DFT results

r2SCAN meta-GGA predicts that Mg on Al's site next to a vacancy of Al in rhombohedral LaAlO3 (R-3c) (remark: the host may rearrange around Mg_Al–v_Al(0); a level of Mg_Al–v_Al may be missing) has a metastable charge-state transition level (+/0) referenced to the VBM of -0.21 eV and a metastable charge-state transition level (0/-) referenced to the VBM of 0.47 eV.

r2SCAN meta-GGA predicts that Cl on O's site next to Hf on Al's site in alpha-Al2O3 (R-3c) (remark: Cl_O–Hf_Al(0) is lower with its parts further apart; Cl_O–Hf_Al(-1) is lower with its parts further apart) has a metastable charge-state transition level (0/-) referenced to the VBM of 6.80 eV.

HSE06 hybrid DFT predicts that a pair made of the hydrogen interstitial and a phosphorus substitutional on germanium in hexagonal GeO2 has a metastable charge-state transition level (2+/+) referenced to the VBM of 4.34 eV and a metastable charge-state transition level (2+/+) under the CBM of 1.21 eV.

HSE06 hybrid DFT predicts that a pair made of a carbon substitutional on oxygen and an aluminum substitutional on silicon in low quartz (SiO2) (remark: Al_Si–C_O(+3) may not be converged) has a metastable charge-state transition level (3+/2+) referenced to the VBM of 2.19 eV and a metastable charge-state transition level (3+/2+) under the CBM of 5.62 eV.

r2SCAN meta-GGA gives a pair made of a nitrogen substitutional on oxygen and a calcium substitutional on zirconium in baddeleyite (ZrO2) (remark: the host may rearrange around Ca_Zr–N_O(0); Ca_Zr–N_O(-1) is lower with its parts further apart) a metastable charge-state transition level (0/-) referenced to the VBM of 1.79 eV.